GaSeF (#12); r2SCAN+D3(BJ) (remark: doubtful: two programs disagree under rev-vdW-DF2); a-axis length: 12.44 Å
MoTi₃N₄ (#166), (0001) biaxial strain, ε = +1%; r2SCAN meta-GGA; a-axis length: 3.025 Å; c lattice constant: 29.57 Å; ρ: 6.285 g/cc; average nearest-neighbor distance: 2.124 Å; min. Ti–1NN distance: 2.106 Å; longest Ti bond length in the first coordination shell: 2.135 Å